Computed values

## amorphous SiO$_{2}$ film surface with an areal OH density of 4.1/nm², reaction O-H* + MoCl5 → O-MoCl4* + HCl at a full inhibitor layer of CF3COOH (bound by CF3COOH + OH* → C2O2F3* + H2O; 3.4 per nm²), 10 Pa gas pressure, 1.45 nm² cell
transition-state theory on HSE06-D3(BJ)//r2SCAN+rVV10 results
remark: not checked against measurements; a higher saddle may lie on the way; one patch of a glass that a learned potential made; the slab has a lower form; with estimated vibrations
log10 of the rate constant of the reaction from the adsorbed state in s⁻¹ (400 °C): -6.5